Compound, Symmetry, System, Theory, Remark, Work function [eV]
Ta5W3, "P4/mmm, No. 123", "(110) surface, 4.6 Å film", HSE06, -, 4.7
Ca6Pt5Au, "Immm, No. 71", "(001) surface, 7.3 Å film", HSE06, doubtful, 3.1
NiAu2Zn, "P4mm, No. 99", "(110) surface, 6.0 Å film", r²SCAN, -, 4.9
YFe2GeP, "I4mm, No. 107", "(100) surface, 5.8 Å film", GGA-PBEsol, doubtful, 4.2
Y2Co2Zn, "Immm, No. 71", "(100) surface, 6.1 Å film", N12, -, 3.2
Ti2Ni3Si4, "Cmce, No. 64", "(110) surface, 9.4 Å film", BEEF-vdW, -, 4.8
Co3Zn, "R-3m, No. 166", "(11-20) surface, 3.8 Å film", r²SCAN, -, 4.1
YCuP, -, "(11-20)-cut slab, about 8 Å thick (on the ordered crystal's own axes), with Ag for the outermost Cu", GGA-PBEsol, -, 4.2
Sn2HgBi2, P-1, "(001) surface, 11.5 Å film", optB86b-vdW, -, 4.2
Au3Ag2, "P4/m, No. 83", "(110) surface, 13.5 Å film", GGA-PBEsol, -, 4.7
Ru3Ir, "Pmmn, No. 59", "(100) surface, 8.5 Å film", LDA, -, 5.5
CuGaGe, "F-43m, No. 216", "(110) surface, 4.1 Å film", HSE06, -, 4.5